Within r2SCAN+rVV10, C₁₂H₈IN₃ (P-1, triclinic) is found to have an elastic constant (C24) of -0.5 GPa, an elastic constant (C25) of 0.9 GPa, an elastic constant (C26) of -4.9 GPa, an elastic constant (C34) of 1.5 GPa, an elastic constant (C35) of -5.1 GPa and an elastic constant (C36) of -0.8 GPa. Within r²SCAN, Sr8CaCu4Re3O24 (Pm-3m) is found to have a net moment of 0.03 μB/atom. FrNi(CO₃)₂ (R-3, rhombohedral) was studied in r2SCAN+U, where its states at Fermi level with spin-orbit coupling equals 0.20 per eV per atom. MgCo₂Si (P4/mmm, tetragonal) was studied in r²SCAN, where its mean Bader basin volume (Mg) equals 5.2 Å³, its mean Bader basin volume (Co) equals 15.7 Å³ and its mean Bader basin volume (Si) equals 10.5 Å³. TlAg2ScF6 (R-3) was studied in r2SCAN shifted to the HSE06 gap, where its refractive index at long wavelengths equals 1.67, its electronic permittivity equals 2.80, its refractive index at 589 nm equals 1.70, its birefringence at long wavelengths equals 0.007, its birefringence at 589 nm equals 0.007 and its Abbe number equals 39. Ca₂CeMoO₆ (P2₁/c, monoclinic) was studied in r2SCAN+U, where its mean Bader charge (Ca) equals 1.60 e, its mean Bader charge (Ce) equals 2.32 e, its mean Bader charge (Mo) equals 2.37 e and its mean Bader charge (O) equals -1.31 e. Within HSE06, Y₂BiSb (I4₁/amd, tetragonal) is found to have a calculated band gap of 0.00 eV. Within r2SCAN+rVV10, KNaIrCl₆ (P-31c, trigonal) is found to have a hole mass (in the ab plane) of 7.8 m_e and a hole mass (along c) of 33 m_e.